{"compound": "β-Si3N4", "space_group": "P63/m", "system": "Tc on Si's site, net spin 0 μB at charge -3 and 1 μB at charge -4, in a metastable form at charge -4", "method": "r2SCAN meta-GGA", "remark": "one charge is never the lowest (negative U); an unsure charge correction; one charge would lose its carrier to a band", "generalized coordinate change ΔQ, charge states -3/-4 [amu^½ Å]": 2.72, "largest atom displacement on changing charge state, -3/-4 [Å]": 0.27}
{"compound": "diamond (C)", "system": "Tc at a substitutional site (Tc_C), net spin moment: 1 μB for charge 0, 0 μB for charge -1", "method": "HISS", "generalized coordinate change ΔQ, charge states 0/-1 [amu^½ Å]": 0.17, "largest atom displacement on changing charge state, 0/-1 [Å]": 0.01}
{"compound": "ZrSiO4", "space_group": "I41/amd", "system": "vacancy of Si, net spin 1 μB at charge -3 and 0 μB at charge -4", "method": "HSE06 hybrid DFT", "remark": "one charge is never the lowest (negative U)", "generalized coordinate change ΔQ, charge states -3/-4 [amu^½ Å]": 3.27, "largest atom displacement on changing charge state, -3/-4 [Å]": 0.23}
{"compound": "4H-SiC", "space_group": "P63mc", "system": "interstitial C next to interstitial O, net spin 1 μB at charge -1 and 0 μB at charge -2", "method": "HSE06 hybrid DFT", "generalized coordinate change ΔQ, charge states -1/-2 [amu^½ Å]": 2.94, "largest atom displacement on changing charge state, -1/-2 [Å]": 0.45}
{"compound": "alpha-Al2O3", "space_group": "R-3c", "system": "Zn on Al's site next to interstitial H, net spin 2 μB at charge +2 and 1 μB at charge +1", "method": "r2SCAN meta-GGA", "remark": "it has rearranged away from the named sites; one charge would lose its carrier to a band", "generalized coordinate change ΔQ, charge states +2/+1 [amu^½ Å]": 8.46, "largest atom displacement on changing charge state, +2/+1 [Å]": 1.01}
{"compound": "wurtzite ZnO", "space_group": "P63mc", "system": "C on O's site, net spin 0 μB at charge +6 and 1 μB at charge +5, in a metastable form at charge +6", "method": "HSE06 hybrid DFT", "remark": "one charge is never the lowest (negative U); an unsure charge correction", "generalized coordinate change ΔQ, charge states +6/+5 [amu^½ Å]": 9.89, "largest atom displacement on changing charge state, +6/+5 [Å]": 0.83}
{"compound": "extra O atom at an interstitial site near the amorphous Al2O3/amorphous InGaZn4O7 interface", "system": "4.3 Å into the amorphous InGaZn4O7 from interface 1, bonded to 1 Ga + 1 In + 2 Zn at charge 0, bonded to 2 Al + 1 In + 1 Zn at charge -2", "method": "HSE06 hybrid DFT", "remark": "one site in one model; the glass itself may hold the carrier; includes a wider rearrangement of the stack; the defect moves or rebonds away from this site; not converged with the cell's size; its depth differs with its charge; this method missed its lab check; includes rebonding", "offset ΔQ of the potential energy minima in the configuration coordinate diagram, 0/-2 [amu^½ Å]": 26.4}
{"compound": "α-quartz SiO2", "system": "vacancy–Sn complex (V_Si–Sn_Si), net magnetization 1 μB (q = -1), 0 μB (q = -2), metastable geometry for q = -2", "method": "r2SCAN meta-GGA", "remark": "the same atoms are lower as another defect; it has rearranged away from the named sites", "generalized coordinate change ΔQ, charge states -1/-2 [amu^½ Å]": 8.65, "largest atom displacement on changing charge state, -1/-2 [Å]": 1.10}
{"compound": "monoclinic HfO2", "space_group": "#14", "system": "vacancy–vacancy complex (V_O–V_Hf), 3-fold Hf-coordinated O site, mean distance 2.08 Å, total magnetic moment 0 μB for q = -2 and 1 μB for q = -3, metastable configuration for q = -2", "method": "DD-r²SCAN", "generalized coordinate change ΔQ, charge states -2/-3 [amu^½ Å]": 3.53, "largest atom displacement on changing charge state, -2/-3 [Å]": 0.17}
{"compound": "c-In2O3", "system": "O-site As (As_O), net spin moment: 1 μB for charge +4, 0 μB for charge +3", "method": "DD-r²SCAN", "remark": "it has rearranged away from the named sites; one charge is never the lowest (negative U)", "generalized coordinate change ΔQ, charge states +4/+3 [amu^½ Å]": 4.82, "largest atom displacement on changing charge state, +4/+3 [Å]": 0.33}
{"compound": "O interstitial near the m-HfO2(001)/a-SiO2 interface", "system": "6.3 Å into the monoclinic HfO2 from interface 1, bonded to 3 Hf + 1 O at charge +2, bonded to 3 Hf at charge -2", "method": "HSE06 hybrid DFT", "remark": "one site in one model; a metastable level; this method missed its lab check; includes rebonding", "offset ΔQ of the potential energy minima in the configuration coordinate diagram, +1/0 [amu^½ Å]": 6.0}
{"compound": "Si", "system": "Fe–C complex (Fe_i–C_Si), net magnetization 3 μB (q = +1), 2 μB (q = 0), metastable geometry for q = 0", "method": "HISS", "remark": "the pair isn't bound at some charges", "generalized coordinate change ΔQ, charge states +1/0 [amu^½ Å]": 0.85, "largest atom displacement on changing charge state, +1/0 [Å]": 0.04}
{"compound": "wurtzite GaN", "space_group": "P63mc", "system": "Cd on Ga's site next to Cd on Ga's site, net spin 1 μB at charge -1 and 0 μB at charge -2", "method": "r2SCAN meta-GGA", "remark": "the pair isn't bound at some charges", "generalized coordinate change ΔQ, charge states -1/-2 [amu^½ Å]": 1.07, "largest atom displacement on changing charge state, -1/-2 [Å]": 0.05}
{"compound": "monoclinic ZrO2", "space_group": "P21/c", "system": "As on O's site, on the O site with 4 Zr neighbours at a mean 2.21 Å, net spin 0 μB at charge +5 and 1 μB at charge +4, in a metastable form at charge +5", "method": "DD-r²SCAN", "remark": "it has rearranged away from the named sites; one charge is never the lowest (negative U); an unsure charge correction", "generalized coordinate change ΔQ, charge states +5/+4 [amu^½ Å]": 7.30, "largest atom displacement on changing charge state, +5/+4 [Å]": 0.60}